equilibrium [TeOF5]⁻(aq) + H2O ⇌ [TeOF5(OH)]²⁻(aq) + H⁺(aq) by LC-ωPBE-D3(BJ)/SMD//B3LYP-D4 with no outer waters and a literature proton hydration energy (remark: the same calculation in ωB97M-V/SMD missed its lab check; the method's mean absolute error on like measurements is 4.1 log units) => pKa (25 °C) 18.5
additional H atom in a-TiSi, in one cell, at the highest saddle of the easiest endless path, with nearby atoms Si 1.70, Ti 1.80, Ti 1.84 Å away by r²SCAN (remark: a learned potential made the glass) => imaginary vibrational frequency of H in the fixed host (lowest of three modes) 767 cm⁻¹, H vibrational frequency (host atoms fixed, middle of three modes) 1253 cm⁻¹, vibrational frequency ν_max of H (highest of 3 modes, fixed host) 1694 cm⁻¹
amorphous In-Zn mixed oxide with a molar In-to-Zn ratio of 1:1, O atom (bonded to 4 In; 3.70 Å from the defect) at interstitial H (charge +1; as a hydroxyl; nearest metals Zn at 2.4 Å, Zn at 2.6 Å, In at 2.6 Å, In at 2.8 Å and In at 3.0 Å) by LAK on r²SCAN geometries (remark: such values missed their lab check; a learned potential made the glass) => nuclear quadrupole coupling constant C_Q of ¹⁷O 1.94 MHz
CHOH adsorbed on Mo(110) precovered with 10.7 O per nm², 1.12 nm² cell by RPBE//rev-vdW-DF2 (remark: the same calculation in rev-vdW-DF2 missed its lab check on clean surfaces; the layer has a lower arrangement that the search missed) => formation energy referenced to gas-phase CH4, H2O and H2 2.14 eV
methyl-functionalized amorphous SiO2 (model of SiOCH) with 2.8 Si-CH3/nm² and 1.4 OH/nm², reaction [C2H3O2]* + Ru(dmpd)2 → dmpd* + [C2H3O2]Ru(dmpd) (Ru(dmpd)2 = bis(2,4-dimethylpentadienyl)ruthenium) at a full inhibitor layer of acetic acid (bound by AcOH + OH* → C2H3O2* + H2O; 0.7 per nm²), surface cell area 1.45 nm², p = 10 Pa by transition-state theory on optB88-vdW//r²SCAN+rVV10 (remark: not checked against measurements; a higher saddle may lie on the way; a spectator ligand has slipped on or left its metal; from a constrained structure, not a true saddle; one patch of a glass that a learned potential made; the slab may have a lower form; with estimated vibrations) => log10 of the surface reaction rate constant relative to the adsorbed state, k in s⁻¹, T = 250 °C -19.5
pristine p(2×2)-reconstructed Si(100) with buckled dimers, C atom (in C2H6Al; bonded to 3 H and Al; one of 2 alike) of reacted AlMe3 (split into C2H6Al (on Si) and CH3 (on Si)), θ = 0.85 nm⁻² by HSE06 ΔSCF on r²SCAN+rVV10 geometries (remark: its lab check passed, but had no case like this; other products may be lower) => binding energy Eb of the carbon 1s level with respect to the vacuum level of the surface without adsorbates (calibrated to one measured line) 288.06 eV
SiO2 on (001)-oriented Si (structure model 2), Si dangling bond (backed by three Si, a centre of the Pb family) near the interface, 1.3 Å into Si from interface 2, EF = E_VBM(Si), H2 molecule reference by r²SCAN (remark: one site in one model; not checked against measurements) => formation energy relative to the H-passivated site (q = +1) 1.47 eV, formation energy relative to the H-passivated site (q = 0) 1.08 eV, formation energy relative to the H-passivated site (q = -1) 1.56 eV
near-interfacial V_O in an amorphous Al2O3/InGaZn4O7 bilayer, both layers amorphous, 2.1 Å from interface 2 in a-Al2O3, coordinated by 3 Al by r²SCAN (remark: one site in one model; one charge is only metastable; a nearby site is lower; a lower state of another sort isn't counted; not converged with the cell's size; a lower structure may be missing; the same calculation in HSE06 missed its lab check) => thermodynamic charge-state transition energy (+2/+1) measured from the valence band top of amorphous InGaZn4O7 2.61 eV, thermodynamic charge-state transition energy (+2/0) measured from the valence band top of amorphous InGaZn4O7 1.97 eV